Simulation summary

According to PBE, the (100) surface of pyrolusite (manganese dioxide) (11.1 Å film) (remark: not the ground state) has a N(E) within ~0.2 eV of E_F of 0.244 states/eV per atom and a largest local spin magnetic moment μ_spin of 2.468 μ_B.

According to PBE, iron cobalt silicide (FeCoSi4) (space group R-3m, No. 166) has a unit-cell edge length a of 3.802 Å, a c-axis lattice parameter of 18.59 Å, a ρ of 4.861 g/cm^3, an avg. NN distance r_NN of 2.326 Å and a minimum atomic pair distance r_min of 2.326 Å.

At the PBEsol level, a neutral In vacancy (site 1 of 2) in In2AlP3 (space group P3m1) (24-atom cell, from the pure elements) (remark: doubtful: it includes the strain energy of another functional's geometry) shows an energy of formation of 4.28 eV.

According to SevenNet-l3i5 (machine-learned potential), the (001) surface of Mo2WGe4Si2 (space group C2/m, No. 12) (6.2 Å film) has a surface formation energy of 1.18 J/m^2.